Relaxed structures from a DFT study of these cases:
- a 2-atom Ta cluster on bare RuAl(110)
- a single Ta adatom on bare RuAl(110)
- a 3-atom Ta cluster on bare RuAl(110)
- a 4-atom Ta cluster on bare RuAl(110)
- a 5-atom Ta cluster on bare RuAl(110)
- a 6-atom Ta cluster on bare RuAl(110)

They can include metastable forms and reference structures, such as a clean host or a free molecule. Learned potentials proposed many of the starting structures, and made any amorphous part.

A slab (Al32Ru32Ta4), relaxed in RPBE with the first 32 atoms held:
68
Lattice="11.9071 0 0 -5.9535 8.4196 0 0 0 24.8" pbc="T T F"
Al 1.488 0 2
Al 4.465 0 2
Al 7.442 0 2
Al 10.419 0 2
Ru 0 2.105 2
Ru 2.977 2.105 2
Ru 5.954 2.105 2
Ru 8.93 2.105 2
Al -1.488 4.21 2
Al 1.488 4.21 2
Al 4.465 4.21 2
Al 7.442 4.21 2
Ru -2.977 6.315 2
Ru 0 6.315 2
Ru 2.977 6.315 2
Ru 5.954 6.315 2
Ru 0 0 4.105
Ru 2.977 0 4.105
Ru 5.954 0 4.105
Ru 8.93 0 4.105
Al -1.488 2.105 4.105
Al 1.488 2.105 4.105
Al 4.465 2.105 4.105
Al 7.442 2.105 4.105
Ru -2.977 4.21 4.105
Ru 0 4.21 4.105
Ru 2.977 4.21 4.105
Ru 5.954 4.21 4.105
Al -4.465 6.315 4.105
Al -1.488 6.315 4.105
Al 1.488 6.315 4.105
Al 4.465 6.315 4.105
Al 4.506 -0.001 6.206
Ru 2.993 2.104 6.234
Ru 5.956 2.104 6.233
Al 1.498 4.22 6.247
Al 7.397 4.217 6.191
Al -4.448 8.412 6.221
Al 4.441 8.416 6.215
Ru 0.018 2.095 6.261
Ru 8.908 2.104 6.267
Al -1.475 4.206 6.253
Al 4.469 4.212 6.266
Ru -2.966 6.308 6.291
Ru -0.004 6.297 6.269
Ru 2.976 6.309 6.265
Ru 5.943 6.348 6.277
Al 1.467 8.407 6.254
Al -1.496 2.131 8.247
Al 1.582 2.123 8.305
Ru 5.914 0.011 8.404
Al 4.477 2.141 8.418
Ru 2.949 4.23 8.423
Ru 5.978 4.167 8.383
Ru 8.839 4.189 8.408
Al 4.472 6.248 8.411
Al 1.465 6.342 8.442
Al 7.421 6.28 8.377
Ru -2.918 8.416 8.428
Ru 11.895 0 8.543
Al 7.431 2.039 8.46
Al -1.491 6.301 8.456
Ru 3.007 8.401 8.484
Ru 0.004 4.214 8.592
Ta -1.774 3.858 10.351
Ta -4.359 8.377 10.353
Ta 10.279 0.542 10.476
Ta 0.262 2.323 10.663

A slab (Al32Ru32Ta4, net moment 0.6 μB), relaxed in r2SCAN+rVV10 with the first 32 atoms held:
68
Lattice="11.9071 0 0 -5.9535 8.4196 0 0 0 24.8" pbc="T T F"
Al 1.488 0 2
Al 4.465 0 2
Al 7.442 0 2
Al 10.419 0 2
Ru 0 2.105 2
Ru 2.977 2.105 2
Ru 5.954 2.105 2
Ru 8.93 2.105 2
Al -1.488 4.21 2
Al 1.488 4.21 2
Al 4.465 4.21 2
Al 7.442 4.21 2
Ru -2.977 6.315 2
Ru 0 6.315 2
Ru 2.977 6.315 2
Ru 5.954 6.315 2
Ru 0 0 4.105
Ru 2.977 0 4.105
Ru 5.954 0 4.105
Ru 8.93 0 4.105
Al -1.488 2.105 4.105
Al 1.488 2.105 4.105
Al 4.465 2.105 4.105
Al 7.442 2.105 4.105
Ru -2.977 4.21 4.105
Ru 0 4.21 4.105
Ru 2.977 4.21 4.105
Ru 5.954 4.21 4.105
Al -4.465 6.315 4.105
Al -1.488 6.315 4.105
Al 1.488 6.315 4.105
Al 4.465 6.315 4.105
Al 1.527 0 6.154
Al 4.494 0.001 6.178
Al 7.413 0.001 6.177
Al 10.381 0 6.154
Ru 0 2.087 6.228
Ru 3.003 2.114 6.183
Ru 5.954 2.117 6.187
Ru 8.904 2.114 6.183
Al -1.498 4.212 6.186
Al 1.499 4.212 6.187
Al 4.471 4.218 6.197
Al 7.437 4.218 6.198
Ru -2.973 6.308 6.219
Ru 0 6.317 6.206
Ru 2.974 6.308 6.219
Ru 5.954 6.335 6.246
Al 1.599 2.145 8.191
Al 10.309 2.143 8.191
Ru 0 0 8.329
Ru 5.954 0.018 8.311
Al 4.474 2.102 8.299
Al 7.434 2.103 8.3
Ru -2.979 4.238 8.316
Ru 2.981 4.238 8.316
Ru 5.954 4.181 8.303
Al -1.46 6.317 8.337
Al 1.46 6.316 8.337
Al 4.452 6.286 8.307
Al 7.457 6.286 8.309
Ru -2.944 8.403 8.32
Ru 2.943 8.402 8.32
Ru -0.001 4.182 8.351
Ta 1.494 0.339 10.267
Ta 10.411 0.339 10.267
Ta 0 2.65 10.317
Ta -0.008 0.982 12.312

A slab (Al32Ru32Ta4, net moment 0.8 μB), relaxed in RPBE with the first 32 atoms held:
68
Lattice="11.9071 0 0 -5.9535 8.4196 0 0 0 24.8" pbc="T T F"
Al 1.488 0 2
Al 4.465 0 2
Al 7.442 0 2
Al 10.419 0 2
Ru 0 2.105 2
Ru 2.977 2.105 2
Ru 5.954 2.105 2
Ru 8.93 2.105 2
Al -1.488 4.21 2
Al 1.488 4.21 2
Al 4.465 4.21 2
Al 7.442 4.21 2
Ru -2.977 6.315 2
Ru 0 6.315 2
Ru 2.977 6.315 2
Ru 5.954 6.315 2
Ru 0 0 4.105
Ru 2.977 0 4.105
Ru 5.954 0 4.105
Ru 8.93 0 4.105
Al -1.488 2.105 4.105
Al 1.488 2.105 4.105
Al 4.465 2.105 4.105
Al 7.442 2.105 4.105
Ru -2.977 4.21 4.105
Ru 0 4.21 4.105
Ru 2.977 4.21 4.105
Ru 5.954 4.21 4.105
Al -4.465 6.315 4.105
Al -1.488 6.315 4.105
Al 1.488 6.315 4.105
Al 4.465 6.315 4.105
Al 1.521 0 6.218
Al 4.483 0 6.226
Al 7.424 0 6.227
Al 10.386 0 6.218
Ru 3 2.114 6.232
Ru 5.954 2.113 6.235
Ru 8.907 2.114 6.233
Al -1.493 4.211 6.238
Al 1.493 4.211 6.238
Al 4.474 4.22 6.25
Al 7.433 4.22 6.25
Ru 0 2.087 6.275
Ru -2.971 6.31 6.267
Ru 0 6.318 6.259
Ru 2.971 6.309 6.267
Ru 5.954 6.34 6.287
Al 1.586 2.137 8.303
Al 10.321 2.137 8.304
Ru 5.954 0.012 8.387
Al 4.474 2.106 8.417
Al 7.434 2.106 8.417
Ru -2.978 4.237 8.401
Ru 2.978 4.236 8.402
Ru 5.954 4.186 8.393
Al 4.454 6.292 8.417
Al 7.453 6.292 8.417
Ru -2.939 8.406 8.438
Ru 2.939 8.406 8.439
Ru 0 4.184 8.451
Al -1.461 6.314 8.458
Al 1.461 6.314 8.458
Ru 5.954 8.416 8.464
Ta 1.512 0.348 10.443
Ta 10.398 0.346 10.443
Ta 0.001 2.673 10.49
Ta 0.002 0.973 12.495

A slab (Al32Ru32Ta5, net moment 0.8 μB), relaxed in PBEsol with the first 32 atoms held:
69
Lattice="11.9071 0 0 -5.9535 8.4196 0 0 0 24.8" pbc="T T F"
Al 1.488 0 2
Al 4.465 0 2
Al 7.442 0 2
Al 10.419 0 2
Ru 0 2.105 2
Ru 2.977 2.105 2
Ru 5.954 2.105 2
Ru 8.93 2.105 2
Al -1.488 4.21 2
Al 1.488 4.21 2
Al 4.465 4.21 2
Al 7.442 4.21 2
Ru -2.977 6.315 2
Ru 0 6.315 2
Ru 2.977 6.315 2
Ru 5.954 6.315 2
Ru 0 0 4.105
Ru 2.977 0 4.105
Ru 5.954 0 4.105
Ru 8.93 0 4.105
Al -1.488 2.105 4.105
Al 1.488 2.105 4.105
Al 4.465 2.105 4.105
Al 7.442 2.105 4.105
Ru -2.977 4.21 4.105
Ru 0 4.21 4.105
Ru 2.977 4.21 4.105
Ru 5.954 4.21 4.105
Al -4.465 6.315 4.105
Al -1.488 6.315 4.105
Al 1.488 6.315 4.105
Al 4.465 6.315 4.105
Al 1.484 0.001 6.153
Ru -0.018 2.105 6.221
Ru 2.986 2.105 6.248
Ru 5.968 2.105 6.226
Ru 8.93 2.105 6.183
Al -1.535 4.214 6.156
Al 1.484 4.209 6.153
Al 4.468 4.212 6.157
Al 7.489 4.214 6.151
Ru -2.979 6.345 6.225
Ru 2.974 6.285 6.225
Al -1.486 8.418 6.157
Al 1.535 8.416 6.151
Al 4.419 8.416 6.156
Ru -0.001 6.315 6.253
Ru 5.953 6.314 6.252
Al 1.435 2.105 8.216
Ru 8.923 0.042 8.281
Al 4.546 2.105 8.257
Ru -0.05 4.222 8.283
Ru 6.008 4.233 8.28
Ru 8.923 4.168 8.281
Al -4.436 6.277 8.34
Al -1.524 6.261 8.328
Al 1.517 6.352 8.34
Al 4.429 6.368 8.328
Ru 0.054 8.396 8.28
Ru 5.904 8.407 8.283
Al 7.456 2.105 8.372
Al 10.403 2.105 8.371
Ru 2.971 4.238 8.428
Ru -2.982 8.391 8.427
Ta 4.683 0.119 10.201
Ta 1.238 0.238 10.217
Ta 1.238 3.973 10.217
Ta 4.683 4.091 10.201
Ta 3.003 2.105 10.59

A slab (Al32Ru32Ta5), relaxed in PBEsol with the first 32 atoms held:
69
Lattice="11.9071 0 0 -5.9535 8.4196 0 0 0 24.8" pbc="T T F"
Al 1.488 0 2
Al 4.465 0 2
Al 7.442 0 2
Al 10.419 0 2
Ru 0 2.105 2
Ru 2.977 2.105 2
Ru 5.954 2.105 2
Ru 8.93 2.105 2
Al -1.488 4.21 2
Al 1.488 4.21 2
Al 4.465 4.21 2
Al 7.442 4.21 2
Ru -2.977 6.315 2
Ru 0 6.315 2
Ru 2.977 6.315 2
Ru 5.954 6.315 2
Ru 0 0 4.105
Ru 2.977 0 4.105
Ru 5.954 0 4.105
Ru 8.93 0 4.105
Al -1.488 2.105 4.105
Al 1.488 2.105 4.105
Al 4.465 2.105 4.105
Al 7.442 2.105 4.105
Ru -2.977 4.21 4.105
Ru 0 4.21 4.105
Ru 2.977 4.21 4.105
Ru 5.954 4.21 4.105
Al -4.465 6.315 4.105
Al -1.488 6.315 4.105
Al 1.488 6.315 4.105
Al 4.465 6.315 4.105
Ru 0 2.105 6.159
Ru 3.013 2.105 6.171
Ru 5.954 2.105 6.204
Ru 8.894 2.105 6.171
Al -1.508 4.226 6.172
Al 1.508 4.226 6.172
Al 4.48 4.213 6.187
Al 7.427 4.214 6.187
Ru -2.977 6.315 6.235
Ru 0 6.314 6.234
Ru 2.977 6.315 6.234
Ru 5.954 6.315 6.234
Al -4.445 8.403 6.172
Al -1.473 8.416 6.187
Al 1.473 8.416 6.187
Al 4.445 8.404 6.172
Al 1.506 2.105 8.056
Al 10.401 2.105 8.056
Ru 5.954 0.043 8.273
Ru 2.992 4.223 8.344
Ru 5.953 4.167 8.273
Ru 8.916 4.223 8.344
Ru -2.962 8.406 8.344
Ru 2.962 8.407 8.344
Al 4.431 2.105 8.375
Al 7.477 2.105 8.375
Ru 0 4.233 8.383
Al -1.483 6.342 8.379
Al 1.484 6.341 8.379
Al 4.47 6.288 8.379
Al 7.437 6.288 8.379
Ru 5.953 8.396 8.383
Ta 1.473 0.686 10.247
Ta 10.434 0.688 10.248
Ta -1.473 3.523 10.247
Ta 1.474 3.522 10.248
Ta 0 2.105 11.97

A slab (Al32Ru32Ta5, net moment 4.5 μB), relaxed in r2SCAN+rVV10 with the first 32 atoms held:
69
Lattice="11.9071 0 0 -5.9535 8.4196 0 0 0 24.8" pbc="T T F"
Al 1.488 0 2
Al 4.465 0 2
Al 7.442 0 2
Al 10.419 0 2
Ru 0 2.105 2
Ru 2.977 2.105 2
Ru 5.954 2.105 2
Ru 8.93 2.105 2
Al -1.488 4.21 2
Al 1.488 4.21 2
Al 4.465 4.21 2
Al 7.442 4.21 2
Ru -2.977 6.315 2
Ru 0 6.315 2
Ru 2.977 6.315 2
Ru 5.954 6.315 2
Ru 0 0 4.105
Ru 2.977 0 4.105
Ru 5.954 0 4.105
Ru 8.93 0 4.105
Al -1.488 2.105 4.105
Al 1.488 2.105 4.105
Al 4.465 2.105 4.105
Al 7.442 2.105 4.105
Ru -2.977 4.21 4.105
Ru 0 4.21 4.105
Ru 2.977 4.21 4.105
Ru 5.954 4.21 4.105
Al -4.465 6.315 4.105
Al -1.488 6.315 4.105
Al 1.488 6.315 4.105
Al 4.465 6.315 4.105
Al 1.482 0.001 6.154
Al 7.494 0 6.154
Al 10.368 0 6.166
Ru -0.016 2.105 6.222
Ru 2.998 2.105 6.248
Ru 5.962 2.105 6.236
Ru 8.928 2.105 6.185
Al -1.539 4.21 6.166
Al 1.482 4.209 6.154
Al 4.465 4.216 6.162
Al 7.494 4.21 6.154
Ru -2.982 6.342 6.226
Ru 2.971 6.287 6.226
Al -1.489 8.414 6.162
Ru -0.004 6.316 6.251
Ru 5.95 6.314 6.251
Al 1.459 2.105 8.185
Ru 8.915 0.038 8.31
Al 4.558 2.105 8.28
Al 7.461 2.105 8.348
Al 10.4 2.105 8.346
Ru -0.045 4.214 8.309
Ru 6.008 4.24 8.3
Ru 8.914 4.172 8.31
Al -4.441 6.291 8.328
Al -1.529 6.257 8.306
Al 1.513 6.338 8.328
Al 4.424 6.373 8.306
Ru 0.054 8.39 8.3
Ru 5.908 8.415 8.309
Ru 2.964 4.237 8.447
Ru -2.989 8.392 8.447
Ta 4.663 0.054 10.213
Ta 4.662 4.157 10.213
Ta 1.206 0.339 10.252
Ta 1.206 3.871 10.252
Ta 3.037 2.105 10.599

A slab (Al32Ru32Ta5, net moment 0.8 μB), relaxed in RPBE with the first 32 atoms held:
69
Lattice="11.9071 0 0 -5.9535 8.4196 0 0 0 24.8" pbc="T T F"
Al 1.488 0 2
Al 4.465 0 2
Al 7.442 0 2
Al 10.419 0 2
Ru 0 2.105 2
Ru 2.977 2.105 2
Ru 5.954 2.105 2
Ru 8.93 2.105 2
Al -1.488 4.21 2
Al 1.488 4.21 2
Al 4.465 4.21 2
Al 7.442 4.21 2
Ru -2.977 6.315 2
Ru 0 6.315 2
Ru 2.977 6.315 2
Ru 5.954 6.315 2
Ru 0 0 4.105
Ru 2.977 0 4.105
Ru 5.954 0 4.105
Ru 8.93 0 4.105
Al -1.488 2.105 4.105
Al 1.488 2.105 4.105
Al 4.465 2.105 4.105
Al 7.442 2.105 4.105
Ru -2.977 4.21 4.105
Ru 0 4.21 4.105
Ru 2.977 4.21 4.105
Ru 5.954 4.21 4.105
Al -4.465 6.315 4.105
Al -1.488 6.315 4.105
Al 1.488 6.315 4.105
Al 4.465 6.315 4.105
Al 1.484 0.004 6.211
Ru 8.928 2.105 6.235
Al -1.532 4.214 6.212
Al 1.484 4.206 6.211
Al 4.467 4.212 6.218
Al 7.485 4.214 6.204
Al -1.486 8.418 6.218
Al 1.532 8.416 6.205
Al 4.421 8.416 6.211
Ru -0.015 2.105 6.278
Ru 2.991 2.105 6.308
Ru 5.962 2.105 6.29
Ru -2.981 6.348 6.275
Ru -0.001 6.315 6.3
Ru 2.972 6.282 6.275
Ru 5.953 6.314 6.3
Al 1.451 2.105 8.322
Ru 8.92 0.034 8.395
Al 4.55 2.105 8.399
Ru -0.048 4.216 8.409
Ru 6.008 4.237 8.406
Ru 8.92 4.176 8.395
Al -4.442 6.292 8.439
Al -1.524 6.267 8.412
Al 1.512 6.337 8.439
Al 4.429 6.364 8.412
Ru 0.054 8.393 8.406
Ru 5.905 8.413 8.409
Al 7.459 2.105 8.479
Al 10.398 2.105 8.478
Ru 2.969 4.234 8.57
Ru -2.984 8.396 8.57
Ta 4.695 0.053 10.375
Ta 1.201 0.276 10.401
Ta 1.2 3.933 10.401
Ta 4.695 4.16 10.375
Ta 3.033 2.105 10.786

A slab (Al32Ru32Ta5, net moment 1.6 μB), relaxed in r2SCAN+rVV10 with the first 32 atoms held:
69
Lattice="11.9071 0 0 -5.9535 8.4196 0 0 0 24.8" pbc="T T F"
Al 1.488 0 2
Al 4.465 0 2
Al 7.442 0 2
Al 10.419 0 2
Ru 0 2.105 2
Ru 2.977 2.105 2
Ru 5.954 2.105 2
Ru 8.93 2.105 2
Al -1.488 4.21 2
Al 1.488 4.21 2
Al 4.465 4.21 2
Al 7.442 4.21 2
Ru -2.977 6.315 2
Ru 0 6.315 2
Ru 2.977 6.315 2
Ru 5.954 6.315 2
Ru 0 0 4.105
Ru 2.977 0 4.105
Ru 5.954 0 4.105
Ru 8.93 0 4.105
Al -1.488 2.105 4.105
Al 1.488 2.105 4.105
Al 4.465 2.105 4.105
Al 7.442 2.105 4.105
Ru -2.977 4.21 4.105
Ru 0 4.21 4.105
Ru 2.977 4.21 4.105
Ru 5.954 4.21 4.105
Al -4.465 6.315 4.105
Al -1.488 6.315 4.105
Al 1.488 6.315 4.105
Al 4.465 6.315 4.105
Ru 0 2.105 6.172
Ru 3.011 2.105 6.179
Ru 5.954 2.105 6.206
Ru 8.896 2.105 6.179
Al -1.51 4.225 6.171
Al 1.51 4.225 6.171
Al 4.487 4.213 6.189
Al 7.421 4.213 6.189
Ru -2.977 6.315 6.24
Ru 0 6.313 6.237
Ru 2.977 6.315 6.24
Ru 5.954 6.317 6.237
Al -4.443 8.405 6.171
Al -1.467 8.417 6.189
Al 1.467 8.417 6.189
Al 4.443 8.405 6.171
Al 1.513 2.105 8.064
Al 10.394 2.105 8.064
Ru 5.954 0.04 8.304
Ru 5.953 4.17 8.304
Al 4.436 2.105 8.356
Al 7.471 2.105 8.356
Ru 0 4.226 8.393
Ru 2.998 4.222 8.354
Ru 8.909 4.222 8.354
Al -1.482 6.336 8.37
Al 1.483 6.336 8.37
Al 4.471 6.294 8.369
Al 7.436 6.294 8.369
Ru -2.955 8.408 8.354
Ru 2.955 8.408 8.355
Ru 5.954 8.404 8.394
Ta 1.47 0.682 10.262
Ta 10.437 0.683 10.262
Ta -1.47 3.529 10.261
Ta 1.47 3.528 10.261
Ta 0 2.105 12.019

A slab (Al32Ru32Ta5), relaxed in RPBE with the first 32 atoms held:
69
Lattice="11.9071 0 0 -5.9535 8.4196 0 0 0 24.8" pbc="T T F"
Al 1.488 0 2
Al 4.465 0 2
Al 7.442 0 2
Al 10.419 0 2
Ru 0 2.105 2
Ru 2.977 2.105 2
Ru 5.954 2.105 2
Ru 8.93 2.105 2
Al -1.488 4.21 2
Al 1.488 4.21 2
Al 4.465 4.21 2
Al 7.442 4.21 2
Ru -2.977 6.315 2
Ru 0 6.315 2
Ru 2.977 6.315 2
Ru 5.954 6.315 2
Ru 0 0 4.105
Ru 2.977 0 4.105
Ru 5.954 0 4.105
Ru 8.93 0 4.105
Al -1.488 2.105 4.105
Al 1.488 2.105 4.105
Al 4.465 2.105 4.105
Al 7.442 2.105 4.105
Ru -2.977 4.21 4.105
Ru 0 4.21 4.105
Ru 2.977 4.21 4.105
Ru 5.954 4.21 4.105
Al -4.465 6.315 4.105
Al -1.488 6.315 4.105
Al 1.488 6.315 4.105
Al 4.465 6.315 4.105
Ru 0 2.105 6.224
Ru 3.009 2.105 6.231
Ru 8.898 2.105 6.231
Al -1.508 4.221 6.233
Al 1.508 4.221 6.233
Al 4.483 4.215 6.241
Al 7.425 4.215 6.241
Al -4.446 8.408 6.233
Al -1.471 8.415 6.241
Al 1.471 8.415 6.241
Al 4.446 8.408 6.232
Ru 5.954 2.105 6.254
Ru -2.977 6.315 6.286
Ru 0 6.306 6.281
Ru 2.977 6.315 6.286
Ru 5.954 6.324 6.281
Al 1.511 2.105 8.178
Al 10.396 2.105 8.178
Ru 5.954 0.035 8.389
Ru 5.954 4.175 8.389
Al 4.441 2.105 8.48
Al 7.466 2.105 8.48
Ru 0 4.228 8.522
Ru 3.002 4.224 8.465
Ru 8.906 4.224 8.465
Al -1.48 6.332 8.477
Al 1.481 6.332 8.478
Al 4.473 6.297 8.477
Al 7.434 6.297 8.477
Ru -2.952 8.405 8.465
Ru 2.952 8.405 8.465
Ru 5.954 8.402 8.522
Ta 1.489 0.684 10.426
Ta 10.418 0.684 10.426
Ta -1.489 3.528 10.426
Ta 1.489 3.527 10.426
Ta 0 2.105 12.204

A slab (Al32Ru32Ta6), relaxed in PBEsol with the first 32 atoms held:
70
Lattice="11.9071 0 0 -5.9535 8.4196 0 0 0 24.8" pbc="T T F"
Al 1.488 0 2
Al 4.465 0 2
Al 7.442 0 2
Al 10.419 0 2
Ru 0 2.105 2
Ru 2.977 2.105 2
Ru 5.954 2.105 2
Ru 8.93 2.105 2
Al -1.488 4.21 2
Al 1.488 4.21 2
Al 4.465 4.21 2
Al 7.442 4.21 2
Ru -2.977 6.315 2
Ru 0 6.315 2
Ru 2.977 6.315 2
Ru 5.954 6.315 2
Ru 0 0 4.105
Ru 2.977 0 4.105
Ru 5.954 0 4.105
Ru 8.93 0 4.105
Al -1.488 2.105 4.105
Al 1.488 2.105 4.105
Al 4.465 2.105 4.105
Al 7.442 2.105 4.105
Ru -2.977 4.21 4.105
Ru 0 4.21 4.105
Ru 2.977 4.21 4.105
Ru 5.954 4.21 4.105
Al -4.465 6.315 4.105
Al -1.488 6.315 4.105
Al 1.488 6.315 4.105
Al 4.465 6.315 4.105
Al -1.502 4.219 6.133
Al 1.444 4.205 6.146
Al 4.483 4.222 6.143
Al 4.513 8.387 6.14
Al 4.452 0.002 6.19
Ru -0.028 2.099 6.174
Ru 2.959 2.127 6.194
Ru 5.97 2.113 6.183
Ru 8.95 2.1 6.206
Al 7.46 4.216 6.185
Ru -2.978 6.318 6.237
Ru -0.011 6.328 6.245
Ru 5.985 6.284 6.249
Al -4.459 8.415 6.224
Al 1.479 8.407 6.181
Ru 2.956 6.281 6.271
Al 4.48 2.154 8.131
Al 1.36 2.039 8.179
Al 7.477 2.092 8.159
Ru -0.072 4.212 8.304
Ru 2.9 4.213 8.334
Al 1.449 6.334 8.344
Al 4.49 6.324 8.3
Ru 3.061 8.412 8.271
Ru 5.932 8.401 8.307
Ru 5.98 0.028 8.437
Al 10.41 2.106 8.352
Ru -2.955 4.223 8.36
Al -4.415 6.395 8.375
Al -1.498 6.365 8.379
Ru 3.039 0.121 8.456
Ru 5.988 4.23 8.468
Ta 7.75 0.263 10.175
Ta 1.302 3.892 10.184
Ta 7.62 3.72 10.28
Ta 2.899 1.737 10.351
Ta 4.312 4.097 10.354
Ta 5.756 1.889 10.477

A slab (Al32Ru32Ta6), relaxed in PBEsol with the first 32 atoms held:
70
Lattice="11.9071 0 0 -5.9535 8.4196 0 0 0 24.8" pbc="T T F"
Al 1.488 0 2
Al 4.465 0 2
Al 7.442 0 2
Al 10.419 0 2
Ru 0 2.105 2
Ru 2.977 2.105 2
Ru 5.954 2.105 2
Ru 8.93 2.105 2
Al -1.488 4.21 2
Al 1.488 4.21 2
Al 4.465 4.21 2
Al 7.442 4.21 2
Ru -2.977 6.315 2
Ru 0 6.315 2
Ru 2.977 6.315 2
Ru 5.954 6.315 2
Ru 0 0 4.105
Ru 2.977 0 4.105
Ru 5.954 0 4.105
Ru 8.93 0 4.105
Al -1.488 2.105 4.105
Al 1.488 2.105 4.105
Al 4.465 2.105 4.105
Al 7.442 2.105 4.105
Ru -2.977 4.21 4.105
Ru 0 4.21 4.105
Ru 2.977 4.21 4.105
Ru 5.954 4.21 4.105
Al -4.465 6.315 4.105
Al -1.488 6.315 4.105
Al 1.488 6.315 4.105
Al 4.465 6.315 4.105
Al 1.511 0.026 6.172
Al 7.436 0.009 6.19
Al 10.383 0.006 6.157
Ru -0.015 2.114 6.226
Ru 3.003 2.083 6.23
Ru 5.939 2.096 6.226
Ru 8.957 2.127 6.23
Al -1.474 4.235 6.192
Al 1.482 4.201 6.189
Al 4.43 4.204 6.157
Al 7.465 4.183 6.173
Ru 0.026 6.314 6.156
Ru 2.945 6.315 6.163
Ru 5.992 6.315 6.195
Al -1.474 8.394 6.192
Ru -3.017 6.315 6.25
Al 4.437 6.315 8.047
Al -1.364 6.315 8.199
Ru -0.032 0.121 8.294
Al 7.481 2.012 8.275
Al 1.527 2.198 8.275
Ru 5.921 4.089 8.293
Ru 0.019 4.229 8.295
Al 1.507 6.315 8.35
Ru 0.019 8.401 8.295
Al 4.405 2.019 8.386
Al -1.548 2.191 8.386
Ru 2.992 4.227 8.365
Ru -2.991 4.31 8.426
Al 7.221 6.315 8.397
Ru -2.992 8.321 8.425
Ru 2.992 8.403 8.365
Ta 4.591 4.908 10.233
Ta 4.592 7.721 10.233
Ta 1.454 0.114 10.293
Ta 7.407 4.096 10.293
Ta -2.912 6.315 10.468
Ta 6.573 6.315 11.533

A slab (Al32Ru32Ta6), relaxed in PBEsol with the first 32 atoms held:
70
Lattice="11.9071 0 0 -5.9535 8.4196 0 0 0 24.8" pbc="T T F"
Al 1.488 0 2
Al 4.465 0 2
Al 7.442 0 2
Al 10.419 0 2
Ru 0 2.105 2
Ru 2.977 2.105 2
Ru 5.954 2.105 2
Ru 8.93 2.105 2
Al -1.488 4.21 2
Al 1.488 4.21 2
Al 4.465 4.21 2
Al 7.442 4.21 2
Ru -2.977 6.315 2
Ru 0 6.315 2
Ru 2.977 6.315 2
Ru 5.954 6.315 2
Ru 0 0 4.105
Ru 2.977 0 4.105
Ru 5.954 0 4.105
Ru 8.93 0 4.105
Al -1.488 2.105 4.105
Al 1.488 2.105 4.105
Al 4.465 2.105 4.105
Al 7.442 2.105 4.105
Ru -2.977 4.21 4.105
Ru 0 4.21 4.105
Ru 2.977 4.21 4.105
Ru 5.954 4.21 4.105
Al -4.465 6.315 4.105
Al -1.488 6.315 4.105
Al 1.488 6.315 4.105
Al 4.465 6.315 4.105
Al 1.503 0.026 6.191
Ru 3.002 2.105 6.156
Ru 5.922 2.105 6.163
Ru 8.967 2.105 6.194
Al -1.466 4.236 6.173
Al 1.502 4.184 6.192
Al 4.46 4.218 6.189
Al 7.406 4.216 6.156
Ru -2.991 6.324 6.227
Ru 0.027 6.292 6.23
Ru 2.962 6.305 6.227
Ru 5.98 6.337 6.23
Al -1.493 8.411 6.189
Al 1.453 8.413 6.157
Al 4.487 8.394 6.172
Ru -0.039 2.105 6.251
Al 7.414 2.105 8.049
Al 1.616 2.104 8.201
Ru 2.996 0.016 8.291
Al 4.483 2.105 8.35
Ru 2.996 4.193 8.293
Ru -3.011 4.33 8.293
Al 4.505 6.223 8.276
Al -1.448 6.406 8.275
Ru 2.945 8.299 8.294
Ru 5.969 0.017 8.365
Ru -0.014 0.102 8.427
Al 10.2 2.105 8.391
Ru -0.015 4.107 8.431
Ru 5.968 4.193 8.364
Al 1.427 6.23 8.388
Al 7.381 6.399 8.387
Ta 7.571 0.701 10.237
Ta 7.567 3.509 10.237
Ta -1.535 4.33 10.291
Ta 4.427 8.306 10.291
Ta 0.063 2.111 10.463
Ta 9.551 2.107 11.534

A slab (Al32Ru32Ta6, net moment 3.3 μB), relaxed in r2SCAN+rVV10 with the first 32 atoms held:
70
Lattice="11.9071 0 0 -5.9535 8.4196 0 0 0 24.8" pbc="T T F"
Al 1.488 0 2
Al 4.465 0 2
Al 7.442 0 2
Al 10.419 0 2
Ru 0 2.105 2
Ru 2.977 2.105 2
Ru 5.954 2.105 2
Ru 8.93 2.105 2
Al -1.488 4.21 2
Al 1.488 4.21 2
Al 4.465 4.21 2
Al 7.442 4.21 2
Ru -2.977 6.315 2
Ru 0 6.315 2
Ru 2.977 6.315 2
Ru 5.954 6.315 2
Ru 0 0 4.105
Ru 2.977 0 4.105
Ru 5.954 0 4.105
Ru 8.93 0 4.105
Al -1.488 2.105 4.105
Al 1.488 2.105 4.105
Al 4.465 2.105 4.105
Al 7.442 2.105 4.105
Ru -2.977 4.21 4.105
Ru 0 4.21 4.105
Ru 2.977 4.21 4.105
Ru 5.954 4.21 4.105
Al -4.465 6.315 4.105
Al -1.488 6.315 4.105
Al 1.488 6.315 4.105
Al 4.465 6.315 4.105
Al -1.502 4.216 6.127
Al 1.445 4.203 6.145
Al 4.48 4.223 6.143
Al 4.517 8.39 6.146
Al 4.455 0.003 6.191
Ru -0.025 2.096 6.179
Ru 2.962 2.122 6.2
Ru 5.967 2.115 6.194
Ru 8.944 2.102 6.211
Al 7.459 4.218 6.186
Ru -2.975 6.321 6.241
Ru -0.01 6.328 6.246
Ru 5.984 6.287 6.25
Al -4.462 8.413 6.231
Al 1.478 8.411 6.182
Ru 2.954 6.284 6.272
Al 4.474 2.155 8.138
Al 1.37 2.037 8.169
Al 7.473 2.095 8.162
Al 10.411 2.097 8.326
Ru -0.078 4.205 8.314
Al 1.445 6.33 8.338
Al 4.491 6.327 8.279
Ru 3.053 8.411 8.284
Ru 5.944 8.4 8.335
Ru -2.953 4.217 8.38
Ru 2.894 4.214 8.356
Al -4.412 6.389 8.362
Al -1.49 6.364 8.372
Ru 5.989 0.027 8.457
Ru 3.044 0.118 8.484
Ru 5.984 4.234 8.488
Ta 7.769 0.274 10.19
Ta 1.267 3.866 10.197
Ta 7.627 3.72 10.298
Ta 2.873 1.726 10.367
Ta 4.308 4.104 10.362
Ta 5.757 1.878 10.492
